Computed values

InAl$_5$Rh$_2$Y$_6$Ge$_4$ in Amm2 was studied in PET-OMAD-S (machine-learned potential), where its formation energy from the elements equals -0.9 eV atom⁻¹.